Crystal; Space group; Case; Functional; Hole conductivity effective mass (HSE06 bands) [m_e]
ZnBeSe₂ (zinc beryllium selenide); Pmc2₁; carriers: holes; a thermal average over PBEsol's bands (fitted to HSE06's, with spin-orbit coupling); 0.577